Q: What does HSE06 ΔSCF on r²SCAN geometries give for a Zn atom (neighbours O at 1.92, 1.93, 1.97 and 1.99 Å; nearest metal Ga at 3.14 Å; 2.4 Å from the defect) at interstitial H (charge +1; as a hydroxyl; nearest metals Zn at 2.4 Å, Ga at 2.4 Å, Zn at 2.6 Å, In at 2.7 Å and Ga at 3.3 Å) in In-Ga-Zn oxide (amorphous, 1:1:4 metal atomic ratio) (remark: not checked against measurements; a learned potential made the glass; includes a lasting rearrangement of the glass; without the cell's charged background, about 0.2 eV higher per unit of positive charge)?
A: The core-level Zn 2p binding-energy shift (relative to its element's mean in the defect-free film) is 0.21 eV.

Q: What does HSE06 ΔSCF on r²SCAN+rVV10 geometries give for a Si atom (bonded to 2 Cl, and to O of the surface) of intact adsorbed SiCl2 on α-cristobalite SiO2(101) with 2.4 OSiMe3 and 2.4 OH per nm² (coverage 0.61 per nm²) (remark: its lab check passed, but had no case like this; one of several forms of this termination; at best metastable, as a reacted form is lower)?
A: The core-level Si 2p3/2 binding energy (from the vacuum level of the adsorbate-free surface, calibrated to one measured line) is 107.14 eV and the core-level Si 2p3/2 binding-energy shift (relative to the substrate's own line) is -0.73 eV.

Task: estimate the r²SCAN on HSE06 geometries result for the Al-La pair ($\mathrm{Al_{Zr}}$–$\mathrm{La_{Zr}}$) in monoclinic zirconium dioxide (charge -1, spin 1/2, about C1 symmetry, nucleus: Zr with 7 O at 2.03 to 2.36 Å, 2.15 Å from the atom with the most spin) (remark: this charge is never the stable one; the isotropic part is numerically unsure by about 3 MHz; the isotropic part lacks core polarization; in a test radical the isotropic part was over 25% off the all-electron value).
Answer: isotropic ⁹¹Zr hyperfine coupling a 12.2 MHz

Q: What does HSE06 hybrid DFT give for 3 H added to a Ga vacancy near the interface of a-Al$_2$O$_3$ deposited on a-InGaZnO$_4$ (depth in a-InGaZnO$_4$ = 2.2 Å, relative to interface 1) (remark: one site in one model; includes a wider rearrangement of the stack; not checked against measurements)?
A: The binding energy (positive if bound) relative to 3 free H atoms (charge +3 before and after) is 13.23 eV, the binding energy (positive if bound) relative to 3 free H atoms (charge +2 before and after) is 13.48 eV, the binding energy (positive if bound) relative to 3 free H atoms (charge +1 before and after) is 12.22 eV and the binding energy (positive if bound) relative to 3 free H atoms (Fermi level at mid-gap of amorphous InGaZnO4) is 13.10 eV.

Q: What does binary-encounter-Bethe (BEB) theory on G0W0 levels//ωB97X-D3(BJ) give for gaseous NbCl5(py) (name: pentachloro(pyridine)niobium) (remark: not checked against measurements)?
A: The electron-impact ionization rate coefficient (Maxwellian electrons, kT = 2 eV) is 8e-16 m³/s, the electron-impact ionization rate coefficient (Maxwellian electrons, kT = 3 eV) is 7.2e-15 m³/s, the electron-impact ionization rate coefficient (Maxwellian electrons, kT = 5 eV) is 4.9e-14 m³/s and the electron-impact ionization rate coefficient (Maxwellian electrons, kT = 10 eV) is 2.5e-13 m³/s.

Task: estimate the PBE0-D3(BJ)//ωB97X-D3(BJ) result for the gas-phase oxidative addition Rh(acac)(cod) + N2H4 → Rh(acac)(NH2)2(cod) (acac: acetylacetonate, cod: 1,5-cyclooctadiene) (remark: the same calculation in ωB97M-V missed its lab check on transition metals' reaction enthalpies).
Answer: reaction enthalpy at 298 K 37.2 kJ/mol

Q: What does HSE06 on r²SCAN geometries give for an O atom (bonded to 3 In; to 4 In without the defect; 1.62 Å from the defect) at an O vacancy (charge +2; the missing O was bonded to 3 In; nearest metals In at 2.1 Å, In at 2.2 Å, In at 2.4 Å, In at 2.8 Å and In at 3.3 Å) in In$_2$O$_3$ (amorphous) (remark: such values missed their lab check; a learned potential made the glass)?
A: The quadrupole coupling C_Q of ¹⁷O is 4.79 MHz.

Task: estimate the HSE06 hybrid DFT result for polar orthorhombic Hf$_{0.5}$Zr$_{0.5}$O$_2$ (space group Pca2_1) with 6.25% of the cations replaced by Y and 6.25% by P (fully relaxed, single Hf$_{14}$Zr$_{14}$Y$_2$P$_2$O$_{64}$ SQS) (remark: not checked against measurements).
Answer: theoretical band gap (counting any defect levels) 5.50 eV

Q: What does r²SCAN+rVV10 give for the ligand transfer F* + Zn(C2H5)2 → C2H5* + ZnF(C2H5), which hands C2H5 to a top Al atom (originally bonded to 3 O and 3 F) on fluorinated α-Al$_2$O$_3$(0001), θ(F) = 15.3 nm⁻² (simulation cell with a 1.37 nm² cross-section parallel to the surface) (remark: not checked against measurements)?
A: The adsorption energy before reaction (negative if bound) is -0.41 eV, the reaction energy (from the separated reactants to the separated products) is 1.97 eV, the reaction energy (from the separated reactants to the adsorbed products, before desorption) is 1.00 eV and the desorption energy of the gaseous product is 0.97 eV.

Task: estimate the HSE06 hybrid DFT result for the Zn-vacancy pair ($\mathrm{Zn_{Al}}$–$\mathrm{V_{Al}}$) in wurtzite aluminum nitride (charge -1, spin 3/2, about Cs symmetry, nucleus: Al with 4 N at 1.86 to 1.89 Å, 5.02 Å from the atom with the most spin, mean of 2 alike).
Answer: quadrupole coupling eQVzz/h of ²⁷Al -2.75 MHz, field-gradient asymmetry η 0.82, net spin on the atom (in its Voronoi cell) -0.001 electrons, net s spin on the atom (in its PAW sphere) -0.003 electrons, net p spin on the atom (in its PAW sphere) -0.005 electrons and net d spin on the atom (in its PAW sphere) 0.004 electrons

Q: What does HSE06 hybrid DFT give for the S-vacancy pair ($\mathrm{S_{O}}$–$\mathrm{V_{O}}$) in baddeleyite-type hafnia (charge +1, spin 1/2, on the O site with 3 Hf at a mean 2.08 Å and the O site with 3 Hf at a mean 2.08 Å, about C1 symmetry, nucleus: Hf with 5 O at 2.07 to 2.16 Å and 1 S at 2.37 Å, 3.56 Å from the atom with the most spin) (remark: hardly checked against measurements for such a metal; the orbital term is left out, and may be large; the isotropic part lacks core polarization)?
A: The isotropic ¹⁷⁷Hf hyperfine coupling a is 8.10 MHz and the axial ¹⁷⁷Hf hyperfine coupling b (A∥ = a + 2b) is 4.92 MHz.

Q: What does r²SCAN+rVV10 give for a T-phase (P42/nmc) ZrO$_2$ (101) film with 6 layers of metal ions and vacuum on both sides (indexed on a 3.6 × 3.6 × 5.2 Å cell, with 2 H2O taken up on each face, doped with 1 La for Zr and 1 interstitial H per 45 Å² cell, dopants in the outermost cation layer) (remark: not checked against measurements; includes a lasting rearrangement of the host)?
A: The mean change on doping in the bond vectors of cation layer 1 (counted from the face near the dopants) is 0.39 Å, the mean change on doping in the bond vectors of cation layer 2 (counted from the face near the dopants) is 0.13 Å, the mean change on doping in the bond vectors of cation layer 3 (counted from the face near the dopants) is 0.05 Å, the mean change on doping in the bond vectors of cation layer 4 (counted from the face near the dopants) is 0.02 Å, the mean change on doping in the bond vectors of cation layer 5 (counted from the face near the dopants) is 0.01 Å and the mean change on doping in the bond vectors of cation layer 6 (counted from the face near the dopants) is 0.01 Å.

Task: estimate the r²SCAN+rVV10 on rescaled r²SCAN geometries result for bromine trapped by the osmium vacancy in OsAl (space group Pm$\bar{3}$m) (Br adjacent to 8 Al and 6 Os, including the cost of creating the Os vacancy, relative to gas-phase Br$_2$ and pure osmium) (remark: not checked against measurements).
Answer: solution energy (without zero-point energy) 3.54 eV and solution energy (with zero-point energy from r2SCAN) 3.55 eV

Task: estimate the rev-vdW-DF2//r²SCAN+rVV10 result for the reaction ZrCl* + F* + SiCl4(g) → ZrCl2* + SiFCl3(g) at a top Zr atom (originally bonded to 6 F; already out on the surface, 6.4 Å from its lattice site) on fluorinated monoclinic ZrO2(-111), with 18.0 F per nm² (in a rebuilt form of the surface, 1.33 nm² cell) (remark: not checked against measurements; the surface has many rebuilt forms, and lower ones may exist; the surface is metastable, as it has a lower form).
Answer: reaction energy of the ligand's uptake -0.21 eV

Q: What does DD-r²SCAN give for the N-Zr pair ($\mathrm{N_{O}}$–$\mathrm{Zr_{La}}$) in A-type lanthana (lowest-energy structure taken separately for each charge) (remark: the supercell may bias an open shell's anisotropy; not checked against measurements)?
A: The slope of the formation energy with tensile biaxial strain in the (001) plane (charge +3, Fermi level at the valence band top) is 13 meV/%, the slope of the formation energy with tensile strain under uniaxial stress along [100] (charge +3, Fermi level at the valence band top, minimum over orientations) is -23 meV/% and the slope of the formation energy with tensile strain under uniaxial stress along [100] (charge +3, Fermi level at the valence band top, maximum over orientations) is 27 meV/%.

Q: What does ωB97M-V/SMD//B3LYP-D4 give for the cleavage of the Sc–N bond by H$_3$PO$_4$ in water for the ScCl$_2$(H$_2$O)-NHSc(OH)$_2$(H$_2$O) cluster model of ScN (alternative path (not the lowest found) with the incoming ligand adding to the metal first, 3 extra explicit waters, 1 M etchant) (remark: this method missed its lab check; the metal has fewer neighbors than in many solids, so may react far more easily than its film; the metal may hold too few waters; ωB97M-V's barriers on metals are below measured ones; forms with a further bridge, which can be much lower, were left out)?
A: The Gibbs energy barrier at 25 °C (largest rise from the reactants or any minimum reached first) is 73.6 kJ/mol.